Calculated properties

With DFT-HSE06, we obtain for a substitutional ruthenium impurity at the titanium site in antiferrodistortive strontium titanium oxide (charge 0, spin 1, about C1 symmetry, nucleus: O with 1 Ru at 1.90 Å, 1 Ti at 2.07 Å and 3 Sr at 2.65 to 2.77 Å, 1.9 Å from the atom with the most spin) (remark: some of the distortion may be the host's own) a smallest-magnitude principal value of the ¹⁷O hyperfine tensor of 9.83 MHz, a principal component of A(¹⁷O) with the second-largest magnitude of -14.2 MHz, a largest-magnitude principal value of the ¹⁷O hyperfine tensor of -15.3 MHz and a core contribution to the ¹⁷O Fermi contact term of 12.8 MHz. With DD-r2SCAN, we obtain for the vacancy-nitrogen pair (V_O–N_O) in baddeleyite-type hafnium dioxide (on O bonded to 4 Hf at 2.20 Å on average and O bonded to 3 Hf at 2.08 Å on average, magnetization 1 μB per cell at charge +2 and 0 μB per cell at charge +1, not the lowest-energy form at charge +2) (remark: one charge is never the lowest (negative U); such values missed their lab check) a PL FWHM (0 K, electron capture, initial charge +2) of 0.53 eV. With r2SCAN + one-dimensional multiphonon theory with HSE06 coupling, we obtain for a substitutional antimony impurity at the lanthanum site in hexagonal lanthanum(III) oxide (total magnetic moment 0 μB for q = +2 and 1 μB for q = +1, metastable configuration at q = +2) (remark: one charge is never the lowest (negative U); from an extrapolated curve; other routes probably dominate; such values missed their lab check badly, and real capture can be far faster) an electron capture cross section by direct multiphonon emission at room temperature for the defect in charge state +2 of 3.7e-20 cm². Calculations on the hafnium-carbon pair (Hf_Si–C_O) in quartz (silicon dioxide) (space group P3_221, #154) (lowest-energy configuration for each charge state) with DD-r2SCAN (remark: the pair may not be bound; the supercell may bias an open shell's anisotropy; not checked against measurements) yield a biaxial strain coefficient of the formation energy, (001) plane, tensile strain positive, charge state q = 0 of -138 meV/%, a dE_f/dε for uniaxial stress ∥ [100] (ε > 0 in tension, q = 0, min. over orientations) of -112 meV/% and a maximum ∂E_form/∂ε over orientations, uniaxial tension along [100] with lateral relaxation, charge state 0 of 26 meV/%.